| Compound | System | Theory | Remark | Result |
|---|---|---|---|---|
| the gas-phase protolysis MoCl4 + (CH3)3CNH2 → Mo((CH3)3CNH)Cl3 + HCl | - | ωB97M-V//ωB97X-D3(BJ) | this method missed its lab check on transition metals' reaction enthalpies | ΔH_rxn at 298 K 4.9 kJ/mol; Gibbs free energy of reaction at 100 °C and 1 bar 11.1 kJ/mol; Gibbs free energy of reaction at 200 °C and 1 bar 13.1 kJ/mol; Gibbs free energy of reaction at 300 °C and 1 bar 15.1 kJ/mol; Gibbs free energy of reaction at 400 °C and 1 bar 16.9 kJ/mol |
| CH3 on Si-terminated t-MoSi2(112) | in-plane cell area 1.24 nm² | rev-vdW-DF2 | the surface itself rearranges | work function at a coverage of 6.5 per nm² 4.03 eV; adsorbate Bader charge, averaged over the adlayer, at 6.5 adsorbates/nm² -0.66 e; work function at a coverage of 8.1 per nm² 3.82 eV; adsorbate Bader charge, averaged over the adlayer, at 8.1 adsorbates/nm² -0.66 e; work function at a coverage of 9.7 per nm² 4.06 eV; adsorbate Bader charge, averaged over the adlayer, at 9.7 adsorbates/nm² -0.65 e |